Calculated properties

* aqueous cleavage of the Si-O bond of Si(CH3)(OCH3)(CH2OC(O)(C(CH3)(=CH2)))-OCH3 by OH⁻, 1 M etchant, 3 more waters treated explicitly, associative channel: LC-ωPBE-D3(BJ)/SMD//B3LYP-D4 (remark: this method missed its lab check) Gibbs energy change ΔG for forming the prereaction complex from the separated reactants at 25 °C 36.1 kJ mol⁻¹, activation free energy from the separated reactants to the first transition state (Si–O bond formation) at 25 °C 64.0 kJ mol⁻¹, relative Gibbs energy of the intermediate adduct (25 °C, separated reactants taken as zero) 32.9 kJ mol⁻¹, relative free energy of TS2 at 25 °C (Si-O cleavage, separated reactants taken as zero) 54.6 kJ mol⁻¹, ΔGPC relative to isolated reactants (T = 25 °C) -7.9 kJ mol⁻¹
* In2O3 (amorphous), O atom (bonded to 3 In; to 4 In without the defect; 3.90 Å from the defect) at an O vacancy (charge +2; the missing O was bonded to 4 In; nearest metals In at 2.1 Å, In at 2.2 Å, In at 2.3 Å, In at 2.7 Å and In at 3.5 Å): DFT-r2SCAN (remark: such values missed their lab check; a learned potential made the glass; the structure isn't a minimum in HSE06; includes a lasting rearrangement of the glass) ¹⁷O C_Q -2.08 MHz, quadrupolar asymmetry parameter ηQ 0.88